Simulation summary

When the (11-20) intermetallic CoNiCu₃ surface [R3m] (5.0 Å thick layer) is calculated with SOGGA, the average DOS within approximately ±0.2 eV of the Fermi level is 0.999 states/eV per atom, the spin polarisation in the vicinity of the Fermi level is -54.43 % and the maximum atom-resolved spin moment is 1.867 μB.